Computed values

Q: What does GGA-PBEsol give for the (101) surface of V8Mo [I4/mmm] (5.6 Å film)?
A: The density of states N(E) averaged over approximately E_F ± 0.2 eV is 1.460 states/eV per atom.

Q: What does r²SCAN give for HfLi3AuHg [#156]?
A: The formation energy per atom is -0.27 eV atom⁻¹.